First-principles data

1. Y$_{4}$Co$_{3}$Ni in Pmm2: DFT-r2SCAN elastic tensor component C$_{44}$ 37.4 GPa, elastic tensor component C$_{55}$ 32.2 GPa, elastic tensor component C$_{66}$ 35.0 GPa
2. Sc6RhZn5 in Cmmm: DFT-r2SCAN heat of formation -0.52 eV atom⁻¹
3. Ba$_{4}$CrNb$_{3}$O$_{12}$ in Im$\bar{3}$m: r²SCAN+U plasma energy 2.29 eV, RMS Fermi velocity 3.59 ×10⁵ m/s, ρ$_{0}$ × λ 36.1 ×10⁻¹⁶ Ω m², transport spin polarization -100 %
4. Sc$_{5}$ZrNi$_{6}$ in Cmmm: DFT-r2SCAN absorptive part of the interband relative permittivity at 0.5 eV 20, absorptive part of the interband relative permittivity at 0.75 eV 15, absorptive part of the interband relative permittivity at 1 eV 17, absorptive part of the interband relative permittivity at 1.25 eV 11, absorptive part of the interband relative permittivity at 1.5 eV 7.7, absorptive part of the interband relative permittivity at 2 eV 7.9